Simulation summary

1. amorphous InGaZnO4 with 6.9 OH groups/nm², surface Ga atom (bonded to 3 O, and to Cl of the adsorbate; 1.2 Å below the adsorbate-free surface's top heavy atom) beside reacted SiHCl3 (split into Cl2HSi (on O) and Cl (on Ga)), surface concentration Γ = 0.86 nm⁻²: PBEsol ΔSCF on r2SCAN+rVV10 geometries (remark: its lab check passed, but had no case like this; one small patch, and a learned potential made the glass; the surface is metastable, as it has a lower form; other products may be lower) Ga 2p3/2 binding energy shift relative to the substrate peak 0.75 eV